Formula	System	Functional	Remark	Surface binding energy of the adsorbate, Eb (negative if bound) [eV]
N₂H₄ adsorbed on (CH₃)₃CN-precovered Mo(110) with 2.9 (CH₃)₃CN per nm²	surface cell area 1.75 nm²	RPBE//rev-vdW-DF2	the same calculation in rev-vdW-DF2 missed its lab check on clean surfaces	0.00